Calculated properties

Ni3Si (Pm-3m, #221), Nb dissolved, chemical-potential range limited by precipitation of the pure elements or by vacancies forming spontaneously, without other compounds as competing phases by optB86b-vdW on r2SCAN geometries (remark: the same calculation in r2SCAN missed its lab check; this route is in doubt) → activation energy for Ni-vacancy-mediated diffusion at equilibrium under Ni-rich conditions, referenced to the most stable site 4.18 eV, activation energy for Ni-vacancy-mediated diffusion at equilibrium under Si-rich conditions, referenced to the most stable site 1.55 eV